Calculated properties

LAK on r2SCAN geometries run on a-GaZnO (Ga:Zn = 1:5), O atom (bonded to 2 Ga and 1 Zn; 2.95 Å from the defect) at interstitial H (charge -1; as H on metal; nearest metals Zn at 1.5 Å, Zn at 2.0 Å, Zn at 2.7 Å, Zn at 2.8 Å and Zn at 3.0 Å) (remark: such values missed their lab check; a learned potential made the glass; usually not the lowest form at this charge) finished: quadrupole coupling C_Q of ¹⁷O = 4.89 MHz
r2SCAN on HSE06 geometries run on zincblende BN, point defect Mn_B, charge 0, spin 2, about D2d symmetry, nucleus: B with 4 N at 1.55 to 1.57 Å, 4.44 Å from the atom with the most spin, mean of 12 alike (remark: the ground state is unsure) finished: quadrupole coupling eQVzz/h of ¹¹B = -0.10 MHz, net spin on the atom (in its Voronoi cell) = 0.000 electrons